Simulation summary

We ran PW91 on Ag₄AsF in R3̄m (at 5 gigapascals) and found that its DOS near E_F (about ±0.2 eV) is 0.172 states/eV per atom. When HfMoCN in P3m1 (under biaxial strain of -1.5% in the (0001) plane) is calculated with TPSS, the DOS near E_F (about ±0.2 eV) is 0.321 states/eV per atom and the Fermi velocity averaged over the Fermi surface is 3.987 10⁵ m/s. We ran DFT (LDA) on ThPt5 in P6/mmm and found that its DOS near E_F (about ±0.2 eV) is 0.756 states/eV per atom. When VReSe₄ in P6̄m2 is calculated with vdW-DF2, the DOS near E_F (about ±0.2 eV) is 0.707 states/eV per atom, the spin polarization P close to the Fermi level is -19.10 % and the max. atomic spin moment m_s is 0.795 Bohr magnetons.